Simulation summary

Compound, Symmetry, System, Method, Remark, Result
Au4In, C2/m, "neutral In(Au) defect, 30-atom cell", PBEsol, -, DOS within ~0.4 eV of EF 0.263 states/eV per atom
Au4CuPd3, C2/m, "neutral Va(Pd) defect (next to 8 Au and 4 Pd), 32-atom cell", HSE06, "doubtful: the average over energy may be far from the value at the Fermi level itself, and can even change the other way", DOS within ~0.4 eV of EF 0.258 states/eV per atom
Ti3CuAl2, P2/m, "neutral Al-on-Cu antisite, 24-atom cell", HSE06, -, DOS within ~0.4 eV of EF 0.649 states/eV per atom
Au8Cu7Mo, Cmmm, far pair, HSE06, -, DOS within ~0.4 eV of EF 0.323 states/eV per atom
FeSi2, P4/mmm, "Os substituting for Fe, 1 in 8", HSE06, -, DOS within ~0.4 eV of EF 0.257 states/eV per atom
Cl5CsFTcTl, Imm2, -, PBEsol, "doubtful: the average over energy may be far from the value at the Fermi level itself, and can even change the other way", DOS within ~0.4 eV of EF 0.877 states/eV per atom
Zr2GaS4, P2/m, -, MS1, -, DOS within ~0.4 eV of EF 0.309 states/eV per atom
HfAuAg, P4/nmm, "Ni substituting for Au, 1 in 8", HSE06, -, DOS within ~0.4 eV of EF 0.348 states/eV per atom
Ca4GaP, P4/mmm, "Al(Ga) defect, 25% Al", r²SCAN+SOC, -, DOS within ~0.4 eV of EF 0.405 states/eV per atom
Ga2TiZr2, C2/m, -, HSE12, -, DOS within ~0.4 eV of EF 0.539 states/eV per atom
Nb2MoReSe8, Pmm2, "neutral antisite rhenium on the selenium sublattice (site 2 of 4), cell size N_atoms = 24", optB88-vdW, -, DOS within ~0.4 eV of EF 0.386 states/eV per atom
Cu3Au-type CrPt3, -, "Au(Cr) defect, 12.5% Au", PBEsol, -, DOS within ~0.4 eV of EF 1.093 states/eV per atom; DOS spin polarization near EF 53.27 %; net spin magnetic moment per cell 17.21 Bohr magnetons; largest atomic spin magnetic moment 2.748 Bohr magnetons
Zr8C5N, Immm, -, MS1, -, DOS within ~0.4 eV of EF 0.349 states/eV per atom
Co2Ge2NiPd, P3m1, "Mn(Ni) defect, 1 in 6", PBEsol, -, DOS within ~0.4 eV of EF 0.814 states/eV per atom; DOS spin polarization near EF -12.47 %; largest atomic spin magnetic moment 2.405 Bohr magnetons
GaNTa3, Cmcm, -, LDA, -, DOS within ~0.4 eV of EF 0.411 states/eV per atom
C2MoNb2Ta, P3m1, -, r²SCAN+rVV10, -, DOS within ~0.4 eV of EF 0.354 states/eV per atom
YRh2Pt, C2/m, "neutral Y vacancy (16-fold site), 36-atom cell", rev-vdW-DF2, -, DOS within ~0.4 eV of EF 0.846 states/eV per atom
Cu3NiPd4, P4/mmm, "Co(Cu) defect (site 2 of 3), 1 in 12", r2SCAN, -, DOS within ~0.4 eV of EF 0.671 states/eV per atom; DOS spin polarization near EF -51.42 %; net spin magnetic moment per cell 8.836 Bohr magnetons; largest atomic spin magnetic moment 2.332 Bohr magnetons
GaRuScZr, P4mm, "neutral O(i) defect, 32-atom cell", PBEsol, -, DOS within ~0.4 eV of EF 0.413 states/eV per atom
Cu3Sn, P63/mmc, "Ge(Sn) defect, 1 in 6", r²SCAN+rVV10, -, DOS within ~0.4 eV of EF 0.267 states/eV per atom
AsGa4N2P, Pm, -, PBEsol+D3(BJ), -, DOS within ~0.4 eV of EF 0.090 states/eV per atom
NbNi4Ti3, I4mm, -, HSE06, -, DOS within ~0.4 eV of EF 0.541 states/eV per atom; mixing enthalpy with respect to P4/nmm TiNi and P4/nmm NbNi -29.47 meV per atom
Al2LaSc, Fm-3m, "neutral Va(La) defect, 32-atom cell", optB88-vdW, -, DOS within ~0.4 eV of EF 0.701 states/eV per atom
CHf5N4, I4/mmm, "neutral Va(N) defect (site 1 of 2), 50-atom cell", BEEF-vdW, -, DOS within ~0.4 eV of EF 0.276 states/eV per atom
CaIn2SnTe4, P2/m, "Cd(In) defect (site 2 of 2), 1 in 8", PBEsol, -, DOS within ~0.4 eV of EF 0.391 states/eV per atom
AgAl2Ni, P4/mmm, -, PBEsol, -, DOS within ~0.4 eV of EF 0.274 states/eV per atom
Ca2RuZn3, R-3m, "Na(Ca) defect, 1 in 8", PBEsol, -, DOS within ~0.4 eV of EF 0.468 states/eV per atom
AgCoNbRu, Pmmm, "Au(Co) defect, 1 in 8", optB88-vdW, -, DOS within ~0.4 eV of EF 0.749 states/eV per atom; DOS spin polarization near EF -37.41 %; net spin magnetic moment per cell 4.1 Bohr magnetons; largest atomic spin magnetic moment 0.836 Bohr magnetons
Al2La2Pd, C2/m, -, r2SCAN, -, DOS within ~0.4 eV of EF 0.725 states/eV per atom
AuPdPt4, P4/mmm, "neutral Pt(Au) defect, 24-atom cell", r2SCAN, -, DOS within ~0.4 eV of EF 1.326 states/eV per atom
In3PdPt2Ti3, P-6, -, AM05, -, DOS within ~0.4 eV of EF 0.752 states/eV per atom; DOS spin polarization near EF 3.76 %; largest atomic spin magnetic moment 0.210 Bohr magnetons
Cu3Zr5, P4/mmm, "neutral Va(Zr) defect (site 1 of 3), 32-atom cell", HSE06, -, DOS within ~0.4 eV of EF 0.637 states/eV per atom